{"formula": "orthorhombic GeO8SiSn2", "sg": "No. 35", "xc": "DFT (PBEsol)", "longest O bond length in the first coordination shell [Å]": 2.059}
{"formula": "orthorhombic CdO7Zn6", "sg": "No. 44", "xc": "DFT (PBEsol)", "longest O bond length in the first coordination shell [Å]": 2.189}